{"compound": "SiOCH model surface of methylated a-SiO2 (2.8 Si-CH3/nm², 1.4 OH/nm²)", "system": "reaction O-H* + Ta(NtBu)(NMe2)3 → O-Ta(NtBu)(NMe2)2* + HNMe2 (Ta(NtBu)(NMe2)3 = (tert-butylimido)tris(dimethylamido)tantalum), cell footprint 1.45 nm², gas pressure set to 10 Pa", "method": "transition-state theory on optB88-vdW//r2SCAN+rVV10", "remark": "not checked against measurements; an upper limit; one patch of a glass that a learned potential made; the slab may have a lower form", "Arrhenius activation energy for desorption of the gaseous product at 250 °C [eV]": 0.57, "log10 k_des (k_des in s⁻¹) for the gaseous product at 250 °C": 12.7}
{"compound": "Cl2 adsorbed on chlorinated monoclinic HfO2(-111), with 2.3 terminal Cl and 6.9 bridging Cl per nm²", "system": "coverage 0.76 per nm², intact", "method": "ωB97M-V//r2SCAN+rVV10", "remark": "not checked against measurements", "E_ads (negative for stable adsorption) [eV]": -0.28}
{"compound": "diamond cubic Si", "space_group": "Fd-3m", "system": "B migration by the vacancy mechanism, path: the lowest for long-range travel, on Si's site, paired with a vacancy of Si, charge 0", "method": "HSE06", "remark": "a rival form or path lies close; the same calculation in r2SCAN missed its lab check", "lowest principal component of the activation elastic dipole tensor, transition state minus the orientation average of the ground state (positive if the crystal expands) [eV]": -17.2, "intermediate principal component of the activation elastic dipole, saddle point minus orientation-averaged ground state (positive if it expands the crystal) [eV]": -5.5, "highest principal value of the activation elastic dipole tensor (saddle point minus orientation-averaged ground state, positive for expansion) [eV]": 6.3}
{"compound": "amorphous InGaZnO4", "system": "O atom (bonded to 1 Ga and 2 Zn; to 2 Ga and 2 Zn without the defect; 3.12 Å from the defect) at an O vacancy (charge 0; the missing O was bonded to 1 In, 1 Ga and 2 Zn; nearest metals Ga at 1.8 Å, In at 2.3 Å, Zn at 2.5 Å, Zn at 2.5 Å and Zn at 3.2 Å)", "method": "HSE06 on r2SCAN geometries", "remark": "such values missed their lab check; a learned potential made the glass", "oxygen-17 quadrupolar coupling C_Q [MHz]": -4.10}
{"compound": "Ru(10-11): cyclo[CH(O)CH2CH2CHCHCH]* → cyclo[CCH(O)CH2CH2CHCH]* + H*", "method": "harmonic transition-state theory on rev-vdW-DF2", "remark": "this method missed its lab check on barriers", "lg(k_fwd/s⁻¹) at 200 °C": 11.6, "lg(k_fwd/s⁻¹) at 300 °C": 11.9, "lg(k_fwd/s⁻¹) at 400 °C": 12.1, "log10 of the reverse reaction rate per site in s⁻¹ at unit coverages and 300 °C": 7.9}
{"compound": "amorphous phase of In-Ga-Zn-O with 5:1:6 cation stoichiometry", "system": "O atom (neighbours Zn at 1.94 Å (which has 4 O), Zn at 2.07 Å (5 O), Zn at 2.15 Å (5 O), In at 2.19 Å (5 O); 2.54 Å from the defect) at interstitial H (charge 0; as H on metal; nearest metals Zn at 1.8 Å, Zn at 1.8 Å, Zn at 1.8 Å, In at 2.9 Å and Zn at 3.3 Å)", "method": "LAK on r2SCAN geometries", "remark": "a learned potential made the glass; the structure isn't a minimum in HSE06; this form is never the stable one in HSE06", "isotropic ¹⁷O hyperfine constant a_iso [MHz]": -35.5, "¹⁷O hyperfine coupling Axx (smallest-magnitude principal value) [MHz]": -14.8, "¹⁷O hyperfine principal value (intermediate in magnitude) [MHz]": -15.1, "largest-magnitude principal component of the oxygen-17 hyperfine interaction [MHz]": -76.7}
{"compound": "gas-phase dissociative electron attachment e⁻ + AlMe2(NiPr2) → AlMe2 + NiPr2⁻", "method": "ωB97M-V//ωB97X-D3(BJ)", "remark": "not checked against measurements", "0 K thermochemical threshold energy [eV]": 3.34}
{"compound": "adsorbed AlH2F on Mo(110)", "method": "RPBE//rev-vdW-DF2", "remark": "the same calculation in rev-vdW-DF2 missed its lab check; some starts fell apart, so it may be short-lived", "adsorption energy (negative values indicate binding) [eV]": -2.55, "formation energy, ΔE_form, using solid Al, HF gas and H2 gas as references [eV]": -2.97}